Simulation summary

r2SCAN meta-GGA run on Zr2CuIn [I4/mmm] finished: volume = 19.4 Å³/atom
r2SCAN meta-GGA run on KSiF₆ [No. 166] finished: net magnetic moment = 0.12 μB/atom
r²SCAN+rVV10 run on GaPSe4 [P-42c] finished: mean Bader charge (Ga) = 1.11 e, mean Bader charge (P) = 0.48 e, mean Bader charge (Se) = -0.40 e
r2SCAN meta-GGA run on Ba₈PtAg₂Au intermetallic [No. 10] finished: resistivity times mean free path along worst axis = 55.3 ×10⁻¹⁶ Ω m²
r²SCAN+rVV10 run on Tl3PaPu2Te6 [C2/m] finished: mean Bader basin volume (Tl) = 32.5 Å³, mean Bader basin volume (Pa) = 23.8 Å³, mean Bader basin volume (Pu) = 24.2 Å³, mean Bader basin volume (Te) = 43.0 Å³
r2SCAN meta-GGA run on Sr2Ca6Mg [P-6m2] finished: plasma frequency = 1.88 eV, rms Fermi velocity = 2.71 ×10⁵ m/s, resistivity times mean free path = 42.9 ×10⁻¹⁶ Ω m², lowest plasma frequency = 1.83 eV, highest plasma frequency = 1.90 eV, resistivity times mean free path along best axis = 37.8 ×10⁻¹⁶ Ω m²
r2SCAN meta-GGA run on Ba3InGa4 [C2/m] finished: electrons per atom (filled shells, Ba 5p) = 5.9, band centre from the Fermi level (filled shells, Ba 5p) = -13.93 eV, electrons per atom (filled shells, In 5s) = 1.7, band centre from the Fermi level (filled shells, In 5s) = -5.09 eV, electrons per atom (filled shells, In 5p) = 2.5, band centre from the Fermi level (filled shells, In 5p) = -0.96 eV
r²SCAN+U+rVV10 run on copper nickel fluoride CuNiF₂ [No. 166] finished: magnetisation = 0.42 T, spin polarisation at Fermi level = -3 %
r²SCAN+U run on indium gallium neptunium chloride InGaNpCl₆ [No. 102] finished: sizes of spin moments (with spin-orbit coupling, Np) = 2.74 μB
r²SCAN+U run on KYCu2O4 [P4/mmm] finished: field gradient Vzz (Cu) = -2.78 ×10²¹ V/m², field gradient's asymmetry (Cu) = 0.00, quadrupole coupling size (Cu) = 14.8 MHz, highest NQR line (Cu) = 7.39 MHz, field gradient Vzz (O) = 11.3 ×10²¹ V/m², field gradient's asymmetry (O) = 0.37
r2SCAN meta-GGA run on Mg₂Au₆Zn intermetallic [No. 136] finished: plasma frequency = 6.03 eV, rms Fermi velocity = 9.87 ×10⁵ m/s, resistivity times mean free path = 14.1 ×10⁻¹⁶ Ω m², lowest plasma frequency = 5.52 eV, highest plasma frequency = 6.94 eV, resistivity times mean free path along best axis = 11.0 ×10⁻¹⁶ Ω m²
r2SCAN meta-GGA run on lanthanum manganese germanide La₂MnGe₃ [No. 25] finished: shear modulus = 43.1 GPa, Young's modulus = 107 GPa, Poisson ratio = 0.25, density = 6.42 g/cm³, hydrostatic bulk modulus = 69.8 GPa, universal anisotropy index = 0.14
r²SCAN+rVV10 run on indium tin arsenide In₂SnAs₃ [No. 44] finished: formation energy = -0.18 eV/atom
r2SCAN meta-GGA run on scandium palladium nitride Sc₃PdN [No. 63] finished: nearest neighbours (Sc–N) = 2.23 Å, nearest neighbours (Sc–Pd) = 2.80 Å
r²SCAN+U run on Tl2MnF4 [I4/mmm] finished: formation energy = -2.37 eV/atom
r2SCAN meta-GGA run on hafnium zirconium silicide HfZrSi [No. 69] finished: field gradient Vzz (Hf) = -5.71 ×10²¹ V/m², field gradient's asymmetry (Hf) = 0.90, quadrupole coupling size (Hf) = 466 MHz, highest NQR line (Hf) = 91.0 MHz, field gradient Vzz (Zr) = 4.18 ×10²¹ V/m², field gradient's asymmetry (Zr) = 0.18
r2SCAN meta-GGA run on Ni₇Rh intermetallic [No. 225] finished: shear modulus = 107 GPa, Young's modulus = 275 GPa, Poisson ratio = 0.29, density = 9.64 g/cm³, hydrostatic bulk modulus = 220 GPa, universal anisotropy index = 0.68
r²SCAN+rVV10 run on AuGaBi₃ intermetallic [No. 46] finished: states at the Fermi level = 0.29 per eV per atom
r²SCAN+rVV10 run on cesium bismuth bromide CsBi₂Br₇ [No. 2] finished: gap slope with pressure = -68.2 meV/GPa, theoretical gap slope with log volume = 1.07 eV, theoretical least direct gap slope with log volume = 1.21 eV, hydrostatic bulk modulus = 15.6 GPa
r²SCAN+rVV10 run on Ca₂CoIr intermetallic [No. 160] finished: plasma frequency = 2.68 eV, rms Fermi velocity = 4.09 ×10⁵ m/s, resistivity times mean free path = 28.8 ×10⁻¹⁶ Ω m², lowest plasma frequency = 1.18 eV, highest plasma frequency = 3.17 eV, resistivity times mean free path along best axis = 20.6 ×10⁻¹⁶ Ω m²
r²SCAN shifted to the HSE06 gap run on lead titanium oxide Pb₂TiO₄ [No. 62] finished: refractive index at 589 nm (along a) = 2.24, refractive index at 589 nm (along b) = 2.27, refractive index at 589 nm (along c) = 2.32
r2SCAN meta-GGA run on Ti₂ReHg intermetallic [No. 123] finished: formation energy = -0.33 eV/atom
r²SCAN+rVV10 run on C₁₂H₁₃N₃O₆ [No. 4] finished: hole mass (along a) = 4.3 m_e, hole mass (along b) = 12 m_e
r2SCAN meta-GGA run on RhPdInSn [F-43m] (remark: metallic, and in good metals electrons carry most of the heat) finished: bulk over shear modulus = 4.83, longitudinal sound speed = 4.17 km/s, transverse sound speed = 1.68 km/s, mean sound speed = 1.90 km/s, Debye temperature = 219 K, minimum lattice thermal conductivity = 0.63 W/(m K)
r2SCAN meta-GGA run on GeO₂ [No. 15] finished: mean Bader charge (Ge) = 2.58 e, mean Bader charge (O) = -1.29 e
r2SCAN meta-GGA run on calcium gold indium germanide Ca₂Au₃In₄Ge₂ [No. 65] finished: unscreened plasma energy of free electrons = 5.19 eV, least unscreened plasma energy over polarisations = 3.85 eV, lowest plasmon = 11.11 eV, plasmonic quality −ε1/ε2 at 633 nm = 0.19, sunlight absorbed by an opaque piece = 36 %, daylight through a 10 nm film = 23 %
r²SCAN+rVV10 run on CsTl₆Bi₂ intermetallic [No. 123] finished: field gradient Vzz (Cs) = 3.74 ×10²¹ V/m², field gradient's asymmetry (Cs) = 0.00, quadrupole coupling size (Cs) = 0.311 MHz, highest NQR line (Cs) = 0.067 MHz, field gradient Vzz (Bi) = 42.4 ×10²¹ V/m², field gradient's asymmetry (Bi) = 0.00
r2SCAN meta-GGA run on manganese iron cobalt silicide MnFeCoSi [No. 216] finished: plasma frequency = 1.46 eV, rms Fermi velocity = 1.85 ×10⁵ m/s, resistivity times mean free path = 48.5 ×10⁻¹⁶ Ω m², spin polarisation of current = 100 %
r²SCAN+rVV10 run on ordered CuGa₀.₅Al₀.₅Te₂ [No. 121] finished: field gradient Vzz (Te) = -25.8 ×10²¹ V/m², field gradient's asymmetry (Te) = 0.83
r²SCAN+U run on potassium manganese oxide K₃Mn₂O₈ [No. 12] finished: mean Bader basin volume (K) = 18.4 Å³, mean Bader basin volume (Mn) = 7.1 Å³, mean Bader basin volume (O) = 16.3 Å³
HSE06 hybrid DFT run on Pb2As3O6Br [P21/m] finished: theoretical least direct gap = 4.41 eV, theoretical band gap with spin-orbit coupling = 4.07 eV, theoretical least direct gap with spin-orbit coupling = 4.12 eV
r2SCAN meta-GGA run on ordered Ba₀.₅Sr₀.₅In₃ [No. 25] finished: permittivity at 633 nm (ε1) = -3.2, permittivity at 633 nm (ε2) = 24